According to r2SCAN, the orthorhombic distrontium silicide (011) surface has a surface energy of 0.64 J/m².
According to r2SCAN+U, Cu2PuO4 (I41/a) has a bulk modulus of 182 GPa.